At the DFT (PBEsol) level, trigonal InAg2PdCo [P3m1] shows a mean atomic volume of 17.5 Å3/atom.

According to hybrid DFT (HSE06), orthorhombic ordered Mg0.8Hg0.2Se0.4Te0.6 [Imm2] (keeping the Mg4MnSe2Te3 lattice) (remark: without LO-TO splitting) has a top zone-centre optical mode of 303 cm-1.

According to r2SCAN+D3(BJ), BiSbOS2 [P4/nmm] has a formation energy per atom of -0.77 eV/atom.

At the DFT (r2SCAN) level, K3NaSe4O10 [Pm] shows a formation energy per atom of -1.24 eV/atom.